Computed values

compound & system & method & remark & result \\
\hline
a-SiO$_{2}$ with 2.1 OSiMe3/nm² and 2.1 OH/nm² & etch step (*O)3Si(OSi(CH3)3) + HF(g) + H2O(g) → (*O)2SiF(OSi(CH3)3) + *OH + H2O(g) (HF breaking the Si-O back bond, with H2O as the proton's relay), scission of the 1.61 Å bond at the Si with starting Si-O bonds of 1.59, 1.61, 1.65 and 1.65 Å, in-plane cell area 1.45 nm² & r2SCAN+rVV10 & one patch of a glass that a learned potential made; one site of one small amorphous model; the saddle covers only part of the step & ΔZPE‡ (relative to the adsorbed state) -0.04 eV; ZPE correction to the transition-state energy relative to the separated reactants 0.15 eV \\
Ge(111) with a monolayer of H (one on each outermost Ge atom) & etch step (*Ge)GeBr3 + HCl(g) → *GeH + GeBr3Cl(g) (HCl breaking the last Ge-Ge back bond), lateral cell size: 1.25 nm² & r2SCAN+rVV10 & - & ΔZPE‡ (relative to the adsorbed state) -0.08 eV; ZPE correction to the transition-state energy relative to the separated reactants -0.05 eV; ZPE correction to E$_{ads}$ (before reaction) 0.03 eV; ZPVE term in ΔE$_{r}$ (sep. reactants → sep. products) 0.04 eV \\